compound	space group	theory	remark	result
In3Y2Mg3	P-6m2, no. 187	DFT-r2SCAN	doubtful: it includes the strain energy of another functional's geometry	formation energy -0.07 eV per atom
Mg2SnSe3	P-3m1	DFT-PBE	-	formation energy -0.93 eV per atom
PtSeS	P-3m1, no. 164	DFT (LDA)	doubtful	electronic density of states near the Fermi level (within about 0.2 eV) 0.199 states/eV per atom
AlGaBN3	Cmcm, no. 63	rSCAN	doubtful: it includes the strain energy of another functional's geometry	formation energy -0.68 eV per atom